Simulation summary

A Ga atom (bonded to 3 O and 1 H; to 4 O without the defect; 1.68 Å from the defect) at an O vacancy holding two H (charge 0; as two H on metals; the missing O was bonded to 3 Ga; nearest metals Ga at 1.9 Å, Ga at 2.0 Å, Ga at 2.1 Å, Ga at 3.7 Å and Ga at 3.9 Å) in amorphous oxide of In and Ga in the atomic ratio 1:5 was studied in LAK on r²SCAN geometries (remark: such values missed their lab check; a learned potential made the glass), where its quadrupole interaction constant C_Q of the ⁷¹Ga nucleus equals -23.7 MHz.